Simulation summary

At the DFT-PBEsol level, the band of the antisymmetric O-H stretch of hydrogen-bonded OH2 bonded to La (one mode per cell) at the reacting site before the step La-O-H* + HfCl4 → La-O-HfCl3* + HCl (earlier: LaCp3 binds at O-H and loses Cp as CpH, then H2O replaces the grafted group's Cp with OH, releasing CpH (twice)) on α-cristobalite SiO$_{2}$(101) with a single-silanol density of 4.9 nm⁻² (cell covering 1.6 square nanometres) (remark: not checked against measurements; other bonds also changed, which the equation doesn't show; rough, from few k-points) shows an IR intensity per cell summed over both in-plane directions of 760 km/mol.

According to DFT-PBEsol, the band of the O-Zn stretch of Zn bonded to two O (mixed with the In-O stretch of O bonded to Ga, In and Zn; one mode per cell) at the reacting site after the step O-H* + O-ZnEt* → (O)2Zn* + C2H6 (earlier: ZnEt2 binds at O-H and loses Et as C2H6) on InGaZnO$_{4}$ (amorphous, surface OH: 6.9 nm⁻²) (cell covering 1.2 square nanometres) (remark: not checked against measurements; one small patch, and a learned potential made the glass; the product may have lower forms) has an I$_{IR}$ per cell (E ⊥ surface) of 25 km/mol.